At the PET-OMAD-S (machine-learned potential) level, TiZrC (P3m1, trigonal) (remark: without LO-TO splitting) shows an ω_max(Γ) of 608 cm⁻¹.
At the r2SCAN meta-GGA level, Ag2Tl2S3Se (C2) (remark: without LO-TO splitting) shows an ω_max(Γ) of 268 cm⁻¹.